Computed values

* hexagonal Cu5In (space group P-62m, #189): r2SCAN formation energy 0.01 eV atom⁻¹
* tetragonal Ta3Te2 (space group I4/mmm, #139): r2SCAN+rVV10 (remark: doubtful: it includes the strain energy of another functional's geometry) formation energy -0.27 eV atom⁻¹
* cubic SrLaCoH6 (space group F-43m, #216): PBEsol formation energy -0.55 eV atom⁻¹
* Sc8Ru2ZnCu (space group I4/mmm): SevenNet-0 (machine-learned potential) formation energy -0.34 eV atom⁻¹
* orthorhombic Hf2TaMoGe2 (space group Pmc21, #26): LDA (remark: doubtful: it includes the strain energy of another functional's geometry) formation energy -0.65 eV atom⁻¹
* tetragonal Hf4TaN4 (space group I4/m, #87): N12 (remark: doubtful: it includes the strain energy of another functional's geometry) formation energy -1.46 eV atom⁻¹
* orthorhombic ordered In0.25Al0.125Ga0.625Sb0.25As0.75 (space group Fmm2, #42): PET-OMat-S (machine-learned potential) formation energy -0.25 eV atom⁻¹
* Au2Cu2Sn3Bi (space group P3m1): BEEF-vdW (remark: doubtful: it includes the strain energy of another functional's geometry) formation energy -0.01 eV atom⁻¹
* triclinic Pt7Ni4 (space group P-1, #2): BEEF-vdW (remark: doubtful: it includes the strain energy of another functional's geometry) formation energy -0.01 eV atom⁻¹
* monoclinic Zn6S5Te (space group C2, #5): vdW-DF3-opt2 (remark: doubtful: it includes the strain energy of another functional's geometry) formation energy -0.79 eV atom⁻¹
* tetragonal FrCs2NbO4 (space group I-42m, #121): PBEsol formation energy -2.17 eV atom⁻¹
* cubic TaV2Ru (space group F-43m, #216): PBEsol formation energy -0.24 eV atom⁻¹
* rhombohedral TiZrTaSe6 (space group R3, #146): vdW-DF-cx (remark: doubtful: it includes the strain energy of another functional's geometry) formation energy -1.13 eV atom⁻¹
* monoclinic ordered In0.25Al0.625Ga0.125Te0.5S0.5 (space group Cm, #8): r2SCAN+D4 (remark: doubtful: it includes the strain energy of another functional's geometry) formation energy -0.60 eV atom⁻¹
* orthorhombic Ca4PbGeO8 (space group Cmmm, #65): r2SCAN formation energy -2.42 eV atom⁻¹
* Tl2PdClBr3 (space group Amm2): r2SCAN+SOC (remark: doubtful: it includes the strain energy of another functional's geometry) formation energy -0.85 eV atom⁻¹
* cubic AuBiTe (space group P213, #198): r2SCAN formation energy -0.08 eV atom⁻¹
* monoclinic Ag3Hg2In3Te4Se4 (space group P2, #3): rMS-RPBEl (remark: doubtful: it includes the strain energy of another functional's geometry) formation energy -0.27 eV atom⁻¹
* orthorhombic Fe2Co3Si3 (space group Amm2, #38): HSE06 (remark: doubtful: it includes the strain energy of another functional's geometry) formation energy -0.16 eV atom⁻¹
* trigonal CsTlZn2Sb2 (space group P-3m1, #164): vdW-DF3-opt1 (remark: doubtful: it includes the strain energy of another functional's geometry) formation energy -0.20 eV atom⁻¹
* monoclinic Zr3NiSi3 (space group C2/m, #12): vdW-DF-cx (remark: doubtful: it includes the strain energy of another functional's geometry) formation energy -0.98 eV atom⁻¹
* orthorhombic Co2Pd2Ni3 (space group Imm2, #44): PET-OMat-S (machine-learned potential) formation energy 0.04 eV atom⁻¹
* monoclinic PbGe4SeSTe3 (space group Cm, #8): r2SCAN formation energy -0.16 eV atom⁻¹
* trigonal Hf2ZrC2N (space group P-3m1, #164): PBEsol formation energy -1.33 eV atom⁻¹